According to r2SCAN, Os2AlSi [Fm-3m] has an attenuation length at a wavelength of 30.4 nm from time-dependent DFT of 27.5 nm, an attenuation length at a wavelength of 58.4 nm from time-dependent DFT of 6.4 nm, a reflectance at a wavelength of 30.4 nm from time-dependent density functional theory of 1.12 % and a reflectance at a wavelength of 58.4 nm from time-dependent density functional theory of 39.0 %.